Calculated properties

anti-bixbyite Zn3N2, lithium atom occupying a zinc lattice site, 1 out of 24 by N12 -> substitution energy -0.3 eV
YB2C2 (#140), tantalum atom occupying an yttrium lattice site, 1 out of 8 by r2SCAN meta-GGA -> substitution energy 4.0 eV
Hf3Zr2CN4 (#107), silicon atom occupying a carbon lattice site, 1 out of 5 by PET-OMat-S (machine-learned potential) -> substitution energy 3.7 eV
YPtP (#187), hafnium atom occupying an yttrium lattice site, 1 out of 12 by r2SCAN+rVV10 (remark: doubtful: it includes the strain energy of another functional's geometry) -> substitution energy 1.4 eV